Calculated properties

| Compound | Space group | System | Functional | Remark | Substitution energy [eV] |
|---|---|---|---|---|---|
| RuI3 (ruthenium triiodide) | P63/mcm | Fe_Ru, substitution level 1/6 | PET-OMat-S (machine-learned potential) | doubtful: it includes the strain energy of another functional's geometry | -0.2 |
| Sc2HfRh9 | P4/mmm | Zr substituting for Sc, 1 in 8 | MACE-MPA-0 (machine-learned potential) | - | -0.3 |
| wurtzite BP | P63mc | Li substituting for B, 1 in 24 | r²SCAN+rVV10 | - | 3.8 |
| LaAuS2 | Pc | Te substituting for S (next to 2 Au), 1 in 16 | r²SCAN+D4 | - | 1.0 |
| Sc3NO3 | P21/m | F_O (site 3 of 3), substitution level 1/12 | r²SCAN+rVV10 | doubtful | 0.6 |
| Cu2GeSSe2 | Cm | P substituting for S, 1 in 6 | N12 | - | 0.4 |
| ordered LiInS0.5Te1.5 | C2 | Bi_Te (site 1 of 2), substitution level 1/12 | N12 | doubtful: it includes the strain energy of another functional's geometry | 1.7 |
| Mn4VHf | F-43m | Ta_Hf, substitution level 1/4 | DFT (r2SCAN) | doubtful | 0.2 |